Simulation summary

Calculations on the reaction N-SiH2(NEt2)* + NH3 + NH3 → N-SiH2(NH2)* + HNEt2 + NH3 (co-reactant's ligand exchange; following N-H* + SiH2(NEt2)2 → N-SiH2(NEt2)* + HNEt2; the grafted Si is bonded to one NH of the surface) on β-Si3N4(0001) (NH2: 6.0/nm², NH: 6.0/nm²) (1.50 nm² cell) with r2SCAN+rVV10 (remark: not checked against measurements) yield a co-adsorption energy of both molecules before reaction (negative if bound) of -0.70 eV, a reaction energy (from the separated reactants to the separated products) of 0.14 eV, a reaction energy (from the separated reactants to the adsorbed products, before desorption) of -0.62 eV and a desorption energy of both gaseous products of 0.76 eV.

Calculations on the etch step (*NH)SiF3 + HF(g) + H2O(g) → *NH2 + H2O(g) + SiF4(g) (HF breaking the last Si-N back bond, with H2O as the proton's relay) on SiO2(101) surface in the α-cristobalite phase with a silanol number of 4.9 OH/nm² (single silanols) (1.63 nm² cell) with RPBE//r2SCAN+rVV10 (remark: not checked against measurements; the reference surface relaxed to a lower form) yield a co-adsorption energy of both molecules before reaction (negative if bound) of -0.68 eV, a reaction energy (from the separated reactants to the separated products) of -0.77 eV and a reaction energy (from the separated reactants to the adsorbed products, before desorption) of -0.69 eV.